Computed values

Crystal & Space group & Theory & Remark & Result \\
\hline
CaNiPu2N4 & Cmcm & DFT (r2SCAN) & - & volume 14 Å³ per atom \\
CH8AsN3O4 & P21/c & r²SCAN+rVV10 shifted to the HSE06 gap & - & direct absorption edge (α = 1 μm⁻¹) 6.39 eV; theoretical optical absorption onset relative to E_g 0.65 eV; direct absorption edge (α = 10 μm⁻¹) 7.21 eV; linear absorption coefficient (direct transitions, 589 nm) 0.00 per μm; theoretical maximum power conversion efficiency of a 0.5 μm thick solar cell from direct absorption 0.0 % \\
Na3CrNp2S6 & C2/m & hybrid DFT (HSE06) & - & theoretical band gap E_g 0.9 eV \\
Zr6SiBi2 & P-62m & DFT (r2SCAN) & - & R(450 nm) 34 %; R(550 nm) 54 %; R(633 nm) 61 %; R(650 nm) 60 % \\
PuCu2 & Imma & DFT (r2SCAN) & - & mean atoms-in-molecules (AIM) basin volume for Pu 21.1 Å3; mean atoms-in-molecules (AIM) basin volume for Cu 16.1 Å3 \\
Li8Ti4O11 & P1 & r²SCAN+U & - & electron effective mass 5.00 m_e \\
C12H16O2 & P21/c & r²SCAN+rVV10 & - & electron effective mass along a direction 12° from [100] 1.6 m_e; electron effective mass at 12° from the normal to the ab plane 5.7 m_e; effective mass of electrons along the crystallographic b axis 6.9 m_e \\
Sr2TeS & P4/mmm & r²SCAN+rVV10 shifted to the HSE06 gap & - & theoretical optical absorption onset relative to E_g 0.28 eV; direct absorption edge (α = 10 μm⁻¹) 3.51 eV; linear absorption coefficient (direct transitions, 589 nm) 0.00 per μm; theoretical maximum power conversion efficiency of a 0.5 μm thick solar cell from direct absorption 5.2 % \\
CrB2O6 & Ibam & r²SCAN shifted to the HSE06 gap & - & index of refraction along a at a wavelength of 589 nm 2.12; real part of the refractive index for E ∥ b at 589 nm 2.40; c-axis refractive index at 589 nm 2.53 \\
PdIn4Ga & I41/amd & DFT (r2SCAN) & - & absorption cross section per unit volume of a small sphere in water from 400 to 700 nm 8.9 μm²/μm³; absorption cross section per unit volume of a small sphere in water from 700 to 1350 nm 3.5 μm²/μm³ \\
Ru5Si3 & P63/mcm & DFT (r2SCAN) & - & ħω_p 2.72 eV; Fermi velocity v_F (rms) 2.68 ×10⁵ m/s; electrical resistivity times electron MFP 19.3 ×10⁻¹⁶ Ω m²; plasma frequency along the direction where it is lowest 1.74 eV; ω_p,max 4.02 eV; electrical resistivity times electron mean free path (ρ·λ) for transport along the best axis 9.44 ×10⁻¹⁶ Ω m² \\
Ho5In3 & P63/mcm & DFT (r2SCAN) & 4f levels left out & theoretical band gap E_g 0.0 eV \\